Calculated properties

formula & system & method & remark & mixing enthalpy ΔH_mix with respect to Sn3S5Se and Ge3S5Se in the same 2D structure [meV atom⁻¹] \\
\hline
Sn2GeS5Se & sheet & MACE-MPA-0 (machine-learned potential) & doubtful: the cell and its end members may not have kept one structure & 6.155 \\